DFT results

B at the Σ9 (114)[1-10] symmetric tilt grain boundary in bcc Mo, 1.19 solute atoms per nm²
functional: RPBE
remark: the same calculation in r2SCAN missed its lab check
segregation energy from its most stable site in bulk Mo (negative if bound) (most stable site): -3.19 eV